Y2Sc4Sn3O2 in I4/mmm by MACE-MPA-0 (machine-learned potential) (remark: without LO-TO splitting) → highest phonon wavenumber at q = 0 (without LO–TO splitting) 319 cm^-1
Ba3Pt3Ga in P-1, La substituting for Ba (next to 2 Ga and 6 Pt), 1 in 12 by BEEF-vdW → density of electronic states g(E) within roughly 0.4 eV on either side of the Fermi level 0.480 states/eV per atom
NiCo3O8 in R-3m, rhombohedral, neutral nickel antisite on the cobalt site, 24-atom cell by r2SCAN+rVV10 (remark: doubtful: the cells may differ in a second way, such as a distortion that only some of them made, so their differences needn't come from the stated change) → density of electronic states g(E) within roughly 0.4 eV on either side of the Fermi level 0.222 states/eV per atom, spin polarization near EF -75.73 %, largest on-site spin moment 0.924 μB
Na2K3RbAs2 in P3m1, trigonal, (11-20) surface, 13.3 Å film by hybrid DFT (HSE06) → calculated direct band gap 0.441 eV
AlB2-type CrB2 in P6/mmm, Zr substituting for Cr, 1 in 8 by DFT (r2SCAN) → lattice parameter along the a axis 3.004 Å, c-axis length 3.148 Å, mean distance between the dopant and its 12 nearest neighbours 2.404 Å, volume change per atom 4.731 %
Ta3Zn2N in P4132, P substituting for N, 1 in 4 by r2SCAN+D3(BJ) → substitution energy E_sub 2.71 eV
Ta3NbNi12 in Immm by DFT (r2SCAN) → volume 12.0 Å3/atom
CuRh4Hf5 in P4/mmm, tetragonal, (110) surface, 9.2 Å film by optB88-vdW (remark: doubtful: it includes the strain energy of another functional's geometry) → surface energy per unit area 1.83 J m-2
RhCuSiS4 in Imma, orthorhombic, lead substitutional on rhodium, 1 in 4 by PET-OMAD-S+D3(BJ) (machine-learned potential) → substitution energy E_sub 2.27 eV
Mo2WSi6 in Fmmm, orthorhombic by DFT (r2SCAN) → formation enthalpy -0.42 eV atom⁻¹
theta-TaN in P-6m2, Sc substituting for Ta, 1 in 18 by hybrid DFT (HSE06) → density of electronic states g(E) within roughly 0.4 eV on either side of the Fermi level 0.211 states/eV per atom
CoZrC in P-62m, hexagonal by DFT (PBEsol) → volume 11.1 Å3/atom
L12 NiFe3, neutral iron vacancy, 32-atom cell by DFT (r2SCAN) → average outward displacement of the defect's nearest neighbors -0.067 Å, largest atomic shift in the host crystal 0.128 Å
TaHf2Se6 in R-3, rhombohedral, free-standing 2D crystal, 2 layers by r2SCAN+D3(BJ) → cleaving energy 0.41 J m-2
Zn5Ag2Rh in I4/mmm, tetragonal, (100) surface, 3.9 Å film by DFT (r2SCAN) → average nearest-neighbor distance 2.537 Å, z_max − z_min of the slab's atomic positions 3.233 Å, minimum nearest-neighbour distance 2.439 Å
Ir3Ru3W2 in P-6m2, hexagonal, neutral tungsten antisite on the ruthenium site, 24-atom cell, from the pure elements by PET-OMat-S (machine-learned potential) → formation energy E_f 0.49 eV
TiSi2C3 in Imm2, orthorhombic by GLLB-SC (remark: doubtful) → reciprocal of the direction-averaged inverse hole effective mass 1.003 m_0
Sr2Sb2O4BrCl in Pm, monoclinic by LAK → calculated band-gap energy 3.85 eV
GaY6As2 in P-62m, hexagonal by hybrid DFT (HSE06) → calculated band-gap energy 0.00 eV
Bi2Y4AsTe in P2/m, monoclinic by r2SCAN+D3(BJ) → density of electronic states g(E) within roughly 0.4 eV on either side of the Fermi level 0.300 states/eV per atom
Ni2Si in I4/mmm, tetragonal by mBEEF → density of electronic states g(E) within roughly 0.4 eV on either side of the Fermi level 0.501 states/eV per atom
Cu4Ag5 in Fmm2, orthorhombic by PET-OMat-S (machine-learned potential) → min. optical phonon freq. at Γ (imag. as negative) 64.22 cm^-1
CaNi4Sn2 in I4/mcm by DFT (PBEsol) → density of electronic states g(E) within roughly 0.4 eV on either side of the Fermi level 0.679 states/eV per atom
antiperovskite GaCr3N, oxygen substitutional on nitrogen, 1 in 8 by DFT (r2SCAN) → lattice parameter along the a axis 3.794 Å, mean distance between the dopant and its 6 nearest neighbours 1.913 Å, volume change per atom 0.052 %